DFT results

## rhombohedral ScIr$_2$Ga$_4$ (space group R-3m, #166), Si$_{Ga}$ (10-fold site), 1 in 16
DFT (PBEsol) results
substitution energy: -0.49 eV

## tetragonal BaPtSnGe$_2$ (space group I4mm, #107), Pd$_{Pt}$, 1 in 5
MACE-MPA-0 (machine-learned potential) results
substitution energy: 0.23 eV

## rhombohedral In$_5$Al$_3$P$_7$As (space group R3m, #160), Sb$_{P}$ (site 6 of 7), 1 in 28
PET-OMat-S (machine-learned potential) results
substitution energy: 0.88 eV

## monoclinic Cd$_4$S$_3$Se (space group C2/m, #12), Cl$_{S}$ (site 2 of 2), 1 in 12
PET-MAD-S 1.6 (machine-learned potential) results
substitution energy: -1.07 eV